Simulation summary

Formula & Symmetry & Method & Result \\
\hline
BaLa2ZnO5 & I4/mcm & DFT (r2SCAN) & zz component of the Ba electric-field-gradient tensor in its principal axis system -6.10 ×10²¹ V/m²; electric field gradient asymmetry η at the barium nucleus 0.00; abs(C$_Q$) for Ba 34.8 MHz; highest nuclear quadrupole resonance frequency of barium 17.4 MHz; zz component of the La electric-field-gradient tensor in its principal axis system 7.39 ×10²¹ V/m²; electric field gradient asymmetry η at the lanthanum nucleus 0.26 \\
Ta$_3$Mo & Immm & DFT (r2SCAN) & zz component of the Mo electric-field-gradient tensor in its principal axis system -2.16 ×10²¹ V/m²; electric field gradient asymmetry η at the molybdenum nucleus 0.67; abs(C$_Q$) for Mo 1.15 MHz; highest nuclear quadrupole resonance frequency of molybdenum 0.322 MHz \\
Ba$_3$ZnIn$_3$ & C2/m & DFT (r2SCAN) & zz component of the Zn electric-field-gradient tensor in its principal axis system -3.39 ×10²¹ V/m²; electric field gradient asymmetry η at the zinc nucleus 0.82; abs(C$_Q$) for Zn 10.0 MHz; highest nuclear quadrupole resonance frequency of zinc 2.73 MHz \\
Nb6WMo & Amm2 & DFT (r2SCAN) & zz component of the W electric-field-gradient tensor in its principal axis system 3.28 ×10²¹ V/m²; electric field gradient asymmetry η at the tungsten nucleus 0.14; zz component of the Mo electric-field-gradient tensor in its principal axis system 1.20 ×10²¹ V/m²; electric field gradient asymmetry η at the molybdenum nucleus 0.46; abs(C$_Q$) for Mo 0.636 MHz; highest nuclear quadrupole resonance frequency of molybdenum 0.184 MHz \\
barium metagermanate (BaGeO$_3$) & P$\bar{6}$2m & DFT (r2SCAN) & zz component of the Ba electric-field-gradient tensor in its principal axis system -7.87 ×10²¹ V/m²; electric field gradient asymmetry η at the barium nucleus 0.15; abs(C$_Q$) for Ba 44.9 MHz; highest nuclear quadrupole resonance frequency of barium 22.5 MHz; zz component of the Ge electric-field-gradient tensor in its principal axis system -14.1 ×10²¹ V/m²; electric field gradient asymmetry η at the germanium nucleus 0.40 \\
SrGeSe2 & Pmn21 & r2SCAN+rVV10 & zz component of the Sr electric-field-gradient tensor in its principal axis system 4.35 ×10²¹ V/m²; electric field gradient asymmetry η at the strontium nucleus 0.51; abs(C$_Q$) for Sr 32.1 MHz; highest nuclear quadrupole resonance frequency of strontium 5.23 MHz; zz component of the Ge electric-field-gradient tensor in its principal axis system 3.49 ×10²¹ V/m²; electric field gradient asymmetry η at the germanium nucleus 0.56 \\
LaCu$_2$Zn$_9$ & I4$_1$/amd & DFT (r2SCAN) & zz component of the La electric-field-gradient tensor in its principal axis system -1.04 ×10²¹ V/m²; electric field gradient asymmetry η at the lanthanum nucleus 0.00; abs(C$_Q$) for La 5.19 MHz; highest nuclear quadrupole resonance frequency of lanthanum 1.11 MHz; zz component of the Cu electric-field-gradient tensor in its principal axis system 1.85 ×10²¹ V/m²; electric field gradient asymmetry η at the copper nucleus 0.46 \\
Sc$_5$MgAs$_6$ & C2/m & DFT (r2SCAN) & zz component of the Mg electric-field-gradient tensor in its principal axis system 0.05 ×10²¹ V/m²; electric field gradient asymmetry η at the magnesium nucleus 0.05; abs(C$_Q$) for Mg 0.246 MHz; highest nuclear quadrupole resonance frequency of magnesium 0.074 MHz \\
KLiMn(CO3)(PO4) & P21 & r2SCAN+U & zz component of the K electric-field-gradient tensor in its principal axis system -1.57 ×10²¹ V/m²; electric field gradient asymmetry η at the potassium nucleus 0.54; abs(C$_Q$) for K 2.28 MHz; highest nuclear quadrupole resonance frequency of potassium 1.20 MHz; zz component of the Li electric-field-gradient tensor in its principal axis system 0.162 ×10²¹ V/m²; electric field gradient asymmetry η at the lithium nucleus 0.54 \\
Mn$_2$GaAl & Pmmm & DFT (r2SCAN) & zz component of the Mn electric-field-gradient tensor in its principal axis system 5.05 ×10²¹ V/m²; electric field gradient asymmetry η at the manganese nucleus 0.05; abs(C$_Q$) for Mn 40.3 MHz; highest nuclear quadrupole resonance frequency of manganese 12.1 MHz; zz component of the Ga electric-field-gradient tensor in its principal axis system 3.20 ×10²¹ V/m²; electric field gradient asymmetry η at the gallium nucleus 1 \\
HfNiAl$_2$ & P4/mmm & DFT (r2SCAN) & zz component of the Hf electric-field-gradient tensor in its principal axis system 8.73 ×10²¹ V/m²; electric field gradient asymmetry η at the hafnium nucleus 0.00; abs(C$_Q$) for Hf 711 MHz; highest nuclear quadrupole resonance frequency of hafnium 152 MHz; zz component of the Ni electric-field-gradient tensor in its principal axis system 0.81 ×10²¹ V/m²; electric field gradient asymmetry η at the nickel nucleus 0.00 \\
MgMn4O8 & C2/m & r2SCAN+U & zz component of the Mg electric-field-gradient tensor in its principal axis system -2.68 ×10²¹ V/m²; electric field gradient asymmetry η at the magnesium nucleus 0.36; abs(C$_Q$) for Mg 12.9 MHz; highest nuclear quadrupole resonance frequency of magnesium 3.77 MHz \\
K$_2$SnCl$_2$F$_4$ & I4/mmm & DFT (r2SCAN) & zz component of the K electric-field-gradient tensor in its principal axis system -3.02 ×10²¹ V/m²; electric field gradient asymmetry η at the potassium nucleus 0.00; abs(C$_Q$) for K 4.40 MHz; highest nuclear quadrupole resonance frequency of potassium 2.20 MHz; zz component of the Sn electric-field-gradient tensor in its principal axis system 3.66 ×10²¹ V/m²; electric field gradient asymmetry η at the tin nucleus 0.00 \\
MgRhCuGa & Pmmm & DFT (r2SCAN) & zz component of the Mg electric-field-gradient tensor in its principal axis system 1.19 ×10²¹ V/m²; electric field gradient asymmetry η at the magnesium nucleus 0.07; abs(C$_Q$) for Mg 5.72 MHz; highest nuclear quadrupole resonance frequency of magnesium 1.71 MHz; zz component of the Rh electric-field-gradient tensor in its principal axis system 1.05 ×10²¹ V/m²; electric field gradient asymmetry η at the rhodium nucleus 0.16 \\
ScNi$_6$Si$_4$ & P$\bar{6}$m2 & DFT (r2SCAN) & zz component of the Sc electric-field-gradient tensor in its principal axis system -2.26 ×10²¹ V/m²; electric field gradient asymmetry η at the scandium nucleus 0.00; abs(C$_Q$) for Sc 12.0 MHz; highest nuclear quadrupole resonance frequency of scandium 2.58 MHz \\
Eu$_3$HgO & Pm$\bar{3}$m & r2SCAN+rVV10 & zz component of the Eu electric-field-gradient tensor in its principal axis system -21.4 ×10²¹ V/m²; electric field gradient asymmetry η at the europium nucleus 0.00; abs(C$_Q$) for Eu 468 MHz; highest nuclear quadrupole resonance frequency of europium 140 MHz; zz component of the Hg electric-field-gradient tensor in its principal axis system 0.00 ×10²¹ V/m²; zz component of the O electric-field-gradient tensor in its principal axis system 0.00 ×10²¹ V/m² \\
LaFeRuP$_2$ & I$\bar{4}$m2 & DFT (r2SCAN) & zz component of the Ru electric-field-gradient tensor in its principal axis system 4.61 ×10²¹ V/m²; electric field gradient asymmetry η at the ruthenium nucleus 0.04; abs(C$_Q$) for Ru 51.3 MHz; highest nuclear quadrupole resonance frequency of ruthenium 15.4 MHz; zz component of the P electric-field-gradient tensor in its principal axis system 1.02 ×10²¹ V/m²; electric field gradient asymmetry η at the phosphorus nucleus 0.04 \\
C7H3NO6U & P212121 & r2SCAN+rVV10 & zz component of the U electric-field-gradient tensor in its principal axis system 108 ×10²¹ V/m²; electric field gradient asymmetry η at the uranium nucleus 0.14; zz component of the N electric-field-gradient tensor in its principal axis system -7.32 ×10²¹ V/m²; electric field gradient asymmetry η at the nitrogen nucleus 0.27; abs(C$_Q$) for N 3.62 MHz; highest nuclear quadrupole resonance frequency of nitrogen 2.95 MHz \\
Ba2MnHfTe5 & Cmc21 & r2SCAN+rVV10 & zz component of the Mn electric-field-gradient tensor in its principal axis system 3.51 ×10²¹ V/m²; electric field gradient asymmetry η at the manganese nucleus 0.58; abs(C$_Q$) for Mn 28.0 MHz; highest nuclear quadrupole resonance frequency of manganese 7.95 MHz; zz component of the Hf electric-field-gradient tensor in its principal axis system -16.7 ×10²¹ V/m²; electric field gradient asymmetry η at the hafnium nucleus 0.18 \\
Mn$_4$Fe$_2$Ga$_3$ & P$\bar{3}$m1 & DFT (r2SCAN) & zz component of the Fe electric-field-gradient tensor in its principal axis system 2.80 ×10²¹ V/m²; electric field gradient asymmetry η at the iron nucleus 0.00 \\
RbTaCl$_6$ & C2/c & r2SCAN+rVV10 & zz component of the Rb electric-field-gradient tensor in its principal axis system -0.27 ×10²¹ V/m²; electric field gradient asymmetry η at the rubidium nucleus 0.54; abs(C$_Q$) for Rb 0.856 MHz; highest nuclear quadrupole resonance frequency of rubidium 0.448 MHz; zz component of the Ta electric-field-gradient tensor in its principal axis system -0.70 ×10²¹ V/m²; electric field gradient asymmetry η at the tantalum nucleus 0.84 \\
ZrCu3Al2 & P6/mmm & DFT (r2SCAN) & zz component of the Zr electric-field-gradient tensor in its principal axis system 5.02 ×10²¹ V/m²; electric field gradient asymmetry η at the zirconium nucleus 0.00; abs(C$_Q$) for Zr 21.4 MHz; highest nuclear quadrupole resonance frequency of zirconium 6.41 MHz; zz component of the Cu electric-field-gradient tensor in its principal axis system 3.08 ×10²¹ V/m²; electric field gradient asymmetry η at the copper nucleus 0.05 \\
YMoFe & R-3m & DFT (r2SCAN) & zz component of the Mo electric-field-gradient tensor in its principal axis system -5.25 ×10²¹ V/m²; electric field gradient asymmetry η at the molybdenum nucleus 0.64; abs(C$_Q$) for Mo 2.79 MHz; highest nuclear quadrupole resonance frequency of molybdenum 0.784 MHz \\
ThTiAsO & P4/nmm & DFT (r2SCAN) & zz component of the Th electric-field-gradient tensor in its principal axis system -4.10 ×10²¹ V/m²; electric field gradient asymmetry η at the thorium nucleus 0.19; abs(C$_Q$) for Th 308 MHz; highest nuclear quadrupole resonance frequency of thorium 91.9 MHz; zz component of the Ti electric-field-gradient tensor in its principal axis system 1.05 ×10²¹ V/m²; electric field gradient asymmetry η at the titanium nucleus 0.09 \\